DFT (PBEsol) run on Cu8Si(110) surface [I4/mmm, #139], 16.0 Å film finished: computed Eg = 0.00 eV
HSE06 hybrid DFT run on In2F3(010) surface [C2/m, #12], 8.6 Å film finished: computed Eg = 2.36 eV
HISS run on calcium zirconate, thin (010)-oriented layer, about 10 Å thick (on the ordered crystal's own axes), with Sr for the outermost Ca finished: computed Eg = 2.71 eV
HISS run on In2Al3As5 [Cm, #8] finished: computed Eg = 2.09 eV